Zr3N (zirconium nitride) [P6322] / TM (remark: doubtful: the average over energy may be far from the value at the Fermi level itself, and can even change the other way) / density of states within about 0.2 eV of the Fermi level 0.622 states/eV per atom
LiSiNO [R3m] / PET-OMat-S (machine-learned potential) / lowest optical phonon at the zone centre (negative if imaginary) 229.5 cm⁻¹ / mean lattice thermal conductivity at 300 K 84.48 W/(m K) / lattice thermal conductivity across the c axis at 300 K 116.0 W/(m K) / lattice thermal conductivity along the c axis at 300 K 21.38 W/(m K) / mean lattice thermal conductivity at 300 K with a single isotope of each element 89.52 W/(m K)
CdGa4Bi4Se (cadmium gallium bismuth selenide) [R3m] / MACE-MPA-0 (machine-learned potential) / shear modulus (Hill average) 16.53 GPa / Young's modulus (Hill average) 43.84 GPa / elastic constant C11 69.06 GPa / elastic constant C12 31.12 GPa / elastic constant C13 26.12 GPa / elastic constant C33 73.14 GPa
ordered La2GaSn1.5Ge1.5 [C2] / WC / density of states within about 0.4 eV of the Fermi level 0.478 states/eV per atom